First-principles data

Si0.5Ge0.5(100)-(2×1), with one Cl on each dimer atom, after adsorbing 1.6 O per nm², 1.23 nm² cell | r2SCAN+rVV10 (remark: a rebuilt layer, which a real surface needn't reach; from a provisional projection; one random arrangement of the alloy) | avg. ICOHP of intact Si–Ge/Si–Si back bonds, before modification, surface Si binding 1 added O -5.35 eV | average ICOHP per intact back bond to Ge or Si on the modified surface, for surface Si coordinated by 1 added O -5.50 eV